Simulation summary

| Crystal | Symmetry | Method | Remark | net spin moment [μ_B/atom] |
|---|---|---|---|---|
| K$_{3}$MnO$_{3}$I | P6$_{3}$/m | r2SCAN+rVV10 | - | 0.0 |
| Heusler Ni$_{2}$ZrIn | Fm$\bar{3}$m | r²SCAN | - | 0.0 |
| Y$_{2}$MnRuO$_{6}$ | P2$_{1}$/c | r²SCAN | - | 0.3 |
| TbCd2 | P6/mmm | r²SCAN | 4f moments left out | 0.0 |
| RbAu | P63/mmc | HSEsol | - | 0.0 |
| ScVCl$_{2}$F$_{4}$ | P1 | r2SCAN+U | the magnetic order is undecided | 0.2 |
| TlYTe$_{2}$ | R$\bar{3}$m | r²SCAN | - | 0.0 |
| Li$_{2}$TlSbF$_{6}$ | R3 | rev-vdW-DF2 | - | 0.0 |
| La3Pt4 | I-43d | PBE | - | 0.0 |
| RbSnIO$_{6}$ | P6$_{3}$22 | r²SCAN | - | 0.0 |
| CaZn$_{2}$ | I4$_{1}$/amd | PBE | - | 0.0 |
| MgTi$_{2}$N | P$\bar{3}$m1 | r²SCAN | - | 0.0 |
| UWO$_{5}$ | P222$_{1}$ | r2SCAN+U | the magnetic order is undecided | 0.1 |
| MnPb$_{8}$O | Cm | r²SCAN | - | 0.0 |
| Rb$_{3}$NaO | P6$_{3}$/mmc | r²SCAN | - | 0.0 |
| CsSiCl$_{3}$ | Pm$\bar{3}$m | r2SCAN+rVV10 | - | 0.0 |